CsCl-type USb, P dopant on a Sb site, on 1 of 16 sublattice sites
functional: DFT-LDA
DOS within ~0.4 eV of E_F: 2.789 states/eV per atom
spin polarization around the Fermi energy: 69.47 %
total magnetic moment per cell: 40.26 μ_B
maximum spin magnetic moment on a single atom: 2.146 μ_B

Ti5Sn3 (No. 193), Sb dopant on a Sn site, on 1 of 12 sublattice sites
functional: HSE06 hybrid DFT
DOS within ~0.4 eV of E_F: 0.523 states/eV per atom

Pt8Sb (No. 139), neutral antisite Sb on the Pt sublattice (next to 11 Pt and 1 Sb), 27-atom supercell
functional: MS1
DOS within ~0.4 eV of E_F: 0.794 states/eV per atom

Ti3Co5 (Cmmm)
functional: r2SCAN meta-GGA
DOS within ~0.4 eV of E_F: 0.582 states/eV per atom
spin polarization around the Fermi energy: 1.45 %
maximum spin magnetic moment on a single atom: 1.191 μ_B

La3Rh2PtSn3 (No. 157)
functional: AM05
DOS within ~0.4 eV of E_F: 0.534 states/eV per atom

SrMg9Ag2 (No. 191), In dopant on an Ag site, on 1 of 12 sublattice sites
functional: r2SCAN meta-GGA
DOS within ~0.4 eV of E_F: 0.367 states/eV per atom

MgScZr (No. 129), neutral antisite Sc on the Zr sublattice, 24-atom supercell
functional: OFR2
DOS within ~0.4 eV of E_F: 0.983 states/eV per atom

WAlO4 (No. 88)
functional: EV93
DOS within ~0.4 eV of E_F: 0.468 states/eV per atom

In5Sn2 (No. 12), neutral In vacancy defect (site 1 of 3), 28-atom supercell
functional: r2SCAN+SOC
DOS within ~0.4 eV of E_F: 0.454 states/eV per atom

NiAl2O4 (No. 141), Cr dopant on an Al site, on 1 of 8 sublattice sites
functional: DFT (PBEsol)
DOS within ~0.4 eV of E_F: 0.535 states/eV per atom
spin polarization around the Fermi energy: -60.86 %

Ti2TaNbAl12 (No. 123), Hg dopant on an Al site (next to 8 Al and 4 Nb), x_Hg = 8.33%
functional: r2SCAN meta-GGA
DOS within ~0.4 eV of E_F: 0.399 states/eV per atom

Rh2Sb (No. 62)
functional: r2SCAN meta-GGA
DOS within ~0.4 eV of E_F: 0.626 states/eV per atom

Ta6NiGe2 (No. 189)
functional: OFR2
remark: doubtful: the average over energy may be far from the value at the Fermi level itself, and can even change the other way
DOS within ~0.4 eV of E_F: 0.577 states/eV per atom

Ti2ZrMoTe8, neutral Te vacancy defect (next to 2 Ti and 1 Zr) in a sheet, 24-atom supercell
functional: r2SCAN meta-GGA
remark: not the ground state
DOS within ~0.4 eV of E_F: 0.302 states/eV per atom
spin polarization around the Fermi energy: 25.82 %
total magnetic moment per cell: 6.04 μ_B
maximum spin magnetic moment on a single atom: 2.069 μ_B

TiRh2Si (No. 139), neutral antisite Rh on the Ti sublattice, 32-atom supercell
functional: DFT (PBEsol)
DOS within ~0.4 eV of E_F: 0.488 states/eV per atom

SnNb2MoS8 (No. 156), neutral S vacancy defect (site 1 of 8), 36-atom supercell
functional: rMS-RPBEl
remark: doubtful: the cells may be in different spin or electronic states, so their differences needn't come from the stated change
DOS within ~0.4 eV of E_F: 0.310 states/eV per atom
total magnetic moment per cell: 0.012 μ_B
maximum spin magnetic moment on a single atom: 0.003 μ_B

Mg2Pd4In3 (No. 164), Ni dopant on a Pd site (14-fold site), on 1 of 16 sublattice sites
functional: r2SCAN+rVV10
DOS within ~0.4 eV of E_F: 0.348 states/eV per atom

Ta4WRu3 (No. 139), neutral W vacancy defect, 32-atom supercell
functional: HSE03
DOS within ~0.4 eV of E_F: 0.563 states/eV per atom

Sc5Ti3N8 (No. 166), Ta dopant on a Sc site (site 3 of 3), on 1 of 10 sublattice sites
functional: r2SCAN+SOC
DOS within ~0.4 eV of E_F: 0.286 states/eV per atom

CoPt2Al4 (No. 166)
functional: LDA+SOC
DOS within ~0.4 eV of E_F: 0.267 states/eV per atom

NbWS2Se2 (Cm), Cl substituting for S (site 3 of 4), 1 in 8
functional: r2SCAN meta-GGA
remark: doubtful: the average over energy may be far from the value at the Fermi level itself, and can even change the other way
DOS within ~0.4 eV of E_F: 0.349 states/eV per atom

MgLa9Sn2 (P4/mmm), neutral Mg-on-La antisite (site 2 of 4), 24-atom cell
functional: HSE06 hybrid DFT
DOS within ~0.4 eV of E_F: 1.013 states/eV per atom

LiReO3 (R3c), neutral Re-on-Li antisite, 40-atom cell
functional: DFT (PBEsol)
DOS within ~0.4 eV of E_F: 0.464 states/eV per atom

Zr4Mo3WSi4 (No. 12)
functional: r2SCAN meta-GGA
DOS within ~0.4 eV of E_F: 0.484 states/eV per atom
ΔH_mix relative to ZrMoSi (I4/mmm) and ZrWSi (I4/mmm): 0.47 meV/atom

Pt5Sn (No. 65)
functional: HSE06 hybrid DFT
DOS within ~0.4 eV of E_F: 0.609 states/eV per atom

Mo4Cr (No. 87)
functional: DFT (PBEsol)
DOS within ~0.4 eV of E_F: 0.733 states/eV per atom

In4N2PSb (No. 38), Te dopant on a Sb site, on 1 of 4 sublattice sites
functional: r2SCAN+SOC
DOS within ~0.4 eV of E_F: 0.145 states/eV per atom

TiNbCN (P-6m2), P substituting for C (next to 5 Nb), 16.7% P
functional: AM05
DOS within ~0.4 eV of E_F: 0.487 states/eV per atom

TaSn2S3Te2Se (No. 8)
functional: r2SCAN+D3(BJ)
DOS within ~0.4 eV of E_F: 0.348 states/eV per atom
ΔH_mix relative to TaSn2S3Se3 (Cm) and TaSn2S3Te3 (Cm): -7.465 meV/atom

Ta4IrC2 (No. 11)
functional: HSE06 hybrid DFT
DOS within ~0.4 eV of E_F: 0.382 states/eV per atom

L21 MnCo2Al
functional: DFT-LDA
DOS within ~0.4 eV of E_F: 0.771 states/eV per atom
spin polarization around the Fermi energy: 71.22 %
maximum spin magnetic moment on a single atom: 2.501 μ_B

Ti2CO (I41/amd)
functional: r2SCAN meta-GGA
DOS within ~0.4 eV of E_F: 0.373 states/eV per atom